Computed values

At the HISS level, the O interstitial near the amorphous Al2O3/bixbyite In2O3(001) interface (2.7 Å into the amorphous Al2O3 from interface 2, bonded to 1 Al + 1 In + 1 O at charge +2, bonded to 2 Al + 2 In at charge -2) (remark: one site in one model; a metastable level in HSE06; its depth differs with its charge; the same calculation in HSE06 missed its lab check) shows an ε(+1/0) − E_VBM of bixbyite In2O3 of 1.50 eV.